First-principles data

formula & case & functional & remark & thermodynamic transition level ε(+2/+1) relative to the valence band maximum of amorphous In2O3 [eV] \\
\hline
O vacancy decorated with NH near the interface of amorphous HfO2 on amorphous In2O3 & 1.0 Å into the a-HfO2 from interface 1 & HISS & one site in one model; a metastable level in HSE06; the passivant doesn't stay bonded at the defect; the same calculation in HSE06 missed its lab check & 1.76 \\